Calculated properties

We ran r2SCAN+rVV10 on a shorted capacitor of wurtzite Zn0.67Mg0.33O (0001) between Mo(110) electrodes (8 cation planes thick, ordered alloy with zigzag chains of the rarer cation, bcc Mo strained to fit the film, single domain, planes counted from the interface that the polarization points away from) (remark: not checked against measurements; the electrode is strained by up to 5.3%; an interface reacted) and found that its out-of-plane polar displacement of cations relative to anions in cation layer 1 is 0.83 Å, its out-of-plane polar displacement of cations relative to anions in cation layer 2 is 0.64 Å, its out-of-plane polar displacement of cations relative to anions in cation layer 3 is 0.63 Å, its out-of-plane polar displacement of cations relative to anions in cation layer 4 is 0.62 Å, its out-of-plane polar displacement of cations relative to anions in cation layer 5 is 0.62 Å and its out-of-plane polar displacement of cations relative to anions in cation layer 6 is 0.61 Å.
We ran r2SCAN+rVV10 on a short-circuited Mo(111)/wurtzite Al0.86B0.14N(0001)/Mo(111) capacitor (8 cation planes thick, ordered alloy with zigzag chains of the rarer cation, bcc Mo strained to fit the film, abrupt single-domain model, planes counted from the interface that the polarization points away from) (remark: not checked against measurements) and found that its out-of-plane polar displacement of cations relative to anions in cation layer 1 is 0.53 Å, its out-of-plane polar displacement of cations relative to anions in cation layer 2 is 0.55 Å, its out-of-plane polar displacement of cations relative to anions in cation layer 3 is 0.55 Å, its out-of-plane polar displacement of cations relative to anions in cation layer 4 is 0.54 Å, its out-of-plane polar displacement of cations relative to anions in cation layer 5 is 0.55 Å and its out-of-plane polar displacement of cations relative to anions in cation layer 6 is 0.55 Å.
We ran r2SCAN+rVV10 on a shorted capacitor of polar (Pca21) Hf0.5Zr0.5O2 (001) between RuAl(110) electrodes (8 cation planes thick, ordered alloy, CsCl-type RuAl strained to fit the film, abrupt single-domain model, polarization counted from cubic fluorite, with 1/2 O added for each outermost cation at its top interface, polarized away from the top interface, planes counted from the interface that the polarization points away from) (remark: not checked against measurements) and found that its out-of-plane polar displacement of cations relative to anions in cation layer 1 is 0.30 Å, its out-of-plane polar displacement of cations relative to anions in cation layer 2 is 0.27 Å, its out-of-plane polar displacement of cations relative to anions in cation layer 3 is 0.29 Å, its out-of-plane polar displacement of cations relative to anions in cation layer 4 is 0.29 Å, its out-of-plane polar displacement of cations relative to anions in cation layer 5 is 0.29 Å and its out-of-plane polar displacement of cations relative to anions in cation layer 6 is 0.29 Å.
We ran r2SCAN+rVV10 on (0001)-oriented wurtzite-type ZnO between Mo-terminated MoN(0001) electrodes at zero bias (8 cation planes thick, NiAs-type MoN strained to fit the film, single domain, planes counted from the interface that the polarization points away from) (remark: not checked against measurements; an interface reacted) and found that its out-of-plane polar displacement of cations relative to anions in cation layer 1 is 1.28 Å, its out-of-plane polar displacement of cations relative to anions in cation layer 2 is 0.67 Å, its out-of-plane polar displacement of cations relative to anions in cation layer 3 is 0.64 Å, its out-of-plane polar displacement of cations relative to anions in cation layer 4 is 0.63 Å, its out-of-plane polar displacement of cations relative to anions in cation layer 5 is 0.62 Å and its out-of-plane polar displacement of cations relative to anions in cation layer 6 is 0.60 Å.
When a shorted capacitor of wurtzite Al0.67Sc0.33N (0001) between Pt(111) electrodes (8 cation planes thick, ordered alloy with zigzag chains of the rarer cation, fcc Pt strained to fit the film, abrupt single-domain model, with Sc in place of all the outermost cations at its top interface, polarized away from the top interface, planes counted from the interface that the polarization points away from) is calculated with r2SCAN+rVV10 (remark: not checked against measurements), the out-of-plane polar displacement of cations relative to anions in cation layer 1 is 0.56 Å, the out-of-plane polar displacement of cations relative to anions in cation layer 2 is 0.51 Å, the out-of-plane polar displacement of cations relative to anions in cation layer 3 is 0.49 Å, the out-of-plane polar displacement of cations relative to anions in cation layer 4 is 0.50 Å, the out-of-plane polar displacement of cations relative to anions in cation layer 5 is 0.50 Å and the out-of-plane polar displacement of cations relative to anions in cation layer 6 is 0.49 Å.
We ran r2SCAN+rVV10 on an MFM capacitor at 0 V (ferroelectric: tetragonal P4mm BaTiO3 (001), both electrodes: Pt (001)) (17 cation layers ending in BaO, under -3% biaxial strain, fcc Pt electrodes coherently strained to the film, ideal abrupt interfaces, single-domain, layers numbered in the direction of P) (remark: not checked against measurements) and found that its out-of-plane polar displacement of cations relative to anions in cation layer 1 is 0.52 Å, its out-of-plane polar displacement of cations relative to anions in cation layer 2 is 0.26 Å, its out-of-plane polar displacement of cations relative to anions in cation layer 3 is 0.25 Å, its out-of-plane polar displacement of cations relative to anions in cation layer 4 is 0.25 Å, its out-of-plane polar displacement of cations relative to anions in cation layer 5 is 0.26 Å and its out-of-plane polar displacement of cations relative to anions in cation layer 6 is 0.25 Å.
When (0001)-oriented wurtzite-type Zn0.67Mg0.33O between N-terminated WN(0001) electrodes at zero bias (N = 8 cation planes, zigzag-chain ordering of the minority cation, WN (NiAs type) strained to the film, sharp interfaces, monodomain, planes counted along P) is calculated with r2SCAN+rVV10 (remark: not checked against measurements; an electrode reconstructed), the out-of-plane polar displacement of cations relative to anions in cation layer 1 is 0.24 Å, the out-of-plane polar displacement of cations relative to anions in cation layer 2 is 0.50 Å, the out-of-plane polar displacement of cations relative to anions in cation layer 3 is 0.57 Å, the out-of-plane polar displacement of cations relative to anions in cation layer 4 is 0.59 Å, the out-of-plane polar displacement of cations relative to anions in cation layer 5 is 0.59 Å and the out-of-plane polar displacement of cations relative to anions in cation layer 6 is 0.59 Å.
We ran r2SCAN+rVV10 on a short-circuited Mo(110)/wurtzite Al0.67Sc0.33N(0001)/Mo(110) capacitor (8 cation planes thick, ordered alloy with zigzag chains of the rarer cation, bcc Mo strained to fit the film, abrupt single-domain model, with Pt in place of the metal of the electrode's first plane at its top interface, polarized away from the top interface, planes counted from the interface that the polarization points away from) (remark: not checked against measurements; an electrode reconstructed) and found that its out-of-plane polar displacement of cations relative to anions in cation layer 1 is 0.45 Å, its out-of-plane polar displacement of cations relative to anions in cation layer 2 is 0.48 Å, its out-of-plane polar displacement of cations relative to anions in cation layer 3 is 0.48 Å, its out-of-plane polar displacement of cations relative to anions in cation layer 4 is 0.49 Å, its out-of-plane polar displacement of cations relative to anions in cation layer 5 is 0.49 Å and its out-of-plane polar displacement of cations relative to anions in cation layer 6 is 0.49 Å.